Simulation summary

With GGA-PBEsol, we obtain for a (100) film of Pt2GeSi (approximately 7 Å thick, indexed in the ordered unit cell, with Ti on the outermost Ge sites) an average DOS within approximately ±0.2 eV of the Fermi level of 0.417 states/eV per atom.
Calculations on FeCoPd2 (No. 47) with r²SCAN yield an average DOS within approximately ±0.2 eV of the Fermi level of 0.691 states/eV per atom, an avg. Fermi velocity v_F of 4.016 10⁵ m/s, an electron spin polarization in an energy window around E_F of -63.43 % and a max. atomic spin moment m_s of 3.336 Bohr magnetons.
Calculations on a (100) film of NbMo5 (slab thickness ca. 8 Å, Miller indices {111} referred to the underlying cubic lattice) with GGA-PBE yield an average DOS within approximately ±0.2 eV of the Fermi level of 0.860 states/eV per atom.
Calculations on a sheet of ZnSiS3 (No. 160) (1 layer thick) with PBE+D3(BJ) yield an average DOS within approximately ±0.2 eV of the Fermi level of 0.244 states/eV per atom.
With WC, we obtain for TiSnS4 (No. 10) an average DOS within approximately ±0.2 eV of the Fermi level of 0.176 states/eV per atom.
With GGA-PBEsol, we obtain for Ti2GeSi3 (No. 5) an average DOS within approximately ±0.2 eV of the Fermi level of 0.360 states/eV per atom.
With r2SCAN+rVV10, we obtain for WMoGeSi3 (No. 38) an average DOS within approximately ±0.2 eV of the Fermi level of 0.074 states/eV per atom.
Calculations on the InAg3 (100) surface (No. 139) (6.3 Å thick) with PBE+D4 (remark: doubtful: the k-mesh, or the interpolation on it, may be too coarse) yield an average DOS within approximately ±0.2 eV of the Fermi level of 0.267 states/eV per atom.
Calculations on the alpha-cobalt (0001) surface (No. 194) (11.9 Å thick) with GGA-PBE yield an average DOS within approximately ±0.2 eV of the Fermi level of 0.821 states/eV per atom, an electron spin polarization in an energy window around E_F of -62.31 % and a max. atomic spin moment m_s of 1.748 Bohr magnetons.
Calculations on alpha-CeIr2Si2 with GGA-PBE (remark: doubtful) yield an average DOS within approximately ±0.2 eV of the Fermi level of 1.159 states/eV per atom.
With r²SCAN, we obtain for the RhAl3 (110) surface (No. 123) (8.1 Å thick) an average DOS within approximately ±0.2 eV of the Fermi level of 0.518 states/eV per atom.
With DFT-LDA, we obtain for a sheet of titanium disulfide (No. 164) (1 layer thick) (remark: doubtful) an average DOS within approximately ±0.2 eV of the Fermi level of 0.179 states/eV per atom.
With GGA-PBEsol, we obtain for the dihafnium sulfide (10-10) surface (No. 194) (11.7 Å thick) an average DOS within approximately ±0.2 eV of the Fermi level of 0.750 states/eV per atom.
Calculations on BiInSb2Te6 (No. 8) with PBE+D3(BJ) (remark: doubtful) yield an average DOS within approximately ±0.2 eV of the Fermi level of 0.077 states/eV per atom.
Calculations on the ZrTiS2 (110) surface (No. 99) (4.9 Å thick) with RPBE yield an average DOS within approximately ±0.2 eV of the Fermi level of 0.658 states/eV per atom.
Experiment gives FeSn2 (I4/mcm) an ordered moment of 1.64 μB (C16 (CuAl2 type), for Fe, 5 K). Calculations on iron distannide (No. 140) with DFT-LDA (remark: not the ground state) yield an average DOS within approximately ±0.2 eV of the Fermi level of 0.599 states/eV per atom, an electron spin polarization in an energy window around E_F of -31.34 % and a max. atomic spin moment m_s of 1.427 Bohr magnetons.
Calculations on the TaNiAl2 (100) surface (No. 119) (7.5 Å thick) with DFT-LDA yield an average DOS within approximately ±0.2 eV of the Fermi level of 0.792 states/eV per atom.
With PBE+SOC, we obtain for the bct tin (110) surface (No. 139) (10.3 Å thick) (remark: doubtful) an average DOS within approximately ±0.2 eV of the Fermi level of 0.506 states/eV per atom.
With GGA-PBEsol, we obtain for 4H-silver (No. 194) an average DOS within approximately ±0.2 eV of the Fermi level of 0.274 states/eV per atom and an avg. Fermi velocity v_F of 13.51 10⁵ m/s.
With GGA-PBE, we obtain for the delta-tungsten mononitride (11-20) surface (No. 187) (5.7 Å thick) (remark: doubtful) an average DOS within approximately ±0.2 eV of the Fermi level of 0.340 states/eV per atom.
With GGA-PBEsol, we obtain for the NaCl-type cadmium selenide (001) surface (11.3 Å thick) an average DOS within approximately ±0.2 eV of the Fermi level of 0.179 states/eV per atom.
With GGA-PBE, we obtain for rock-salt titanium carbide an average DOS within approximately ±0.2 eV of the Fermi level of 0.148 states/eV per atom.
With GGA-PBEsol, we obtain for the TiTaSiGe (100) surface (No. 59) (7.2 Å thick) an average DOS within approximately ±0.2 eV of the Fermi level of 0.546 states/eV per atom.
With vdW-DF, we obtain for HfNiSi2 (No. 31) an average DOS within approximately ±0.2 eV of the Fermi level of 0.271 states/eV per atom.